DFT results

Calculations on a beryllium–phosphorus defect pair ($\mathrm{Be_{Si}}$–$\mathrm{P_{C}}$) in 4H-carborundum (most stable configuration of each charge state) with DD-r²SCAN (remark: not checked against measurements) yield a ΔV$_{rel}$ (q = -1, E$_{F}$ = E$_{V}$) of 9.4 Å3, a relaxation volume of the defect with charge -1, electron chemical potential at the CBM of 8.9 Å3, a strain derivative of the defect formation energy, dE_f/dε, for biaxial tension in the (001) plane, q = -1, E$_{F}$ at the VBM of -214 meV/%, a lowest slope of formation energy vs. tensile strain among defect orientations, uniaxial stress along [100], charge -1, Fermi level at the valence band maximum of -92 meV/% and a formation energy change per unit tensile strain under [100] uniaxial stress, highest value over orientations, q = -1, E$_{F}$ at the valence band maximum of -82 meV/%.
With DD-RSH-CAM, we obtain for silver at an interstitial site in cubic cadmium(II) sulfide (space group F$\bar{4}$3m) (remark: a lower state may be missing; this method missed its lab check) a highest stable charge state of 1 e and a lowest stable defect charge state of 0.00 e.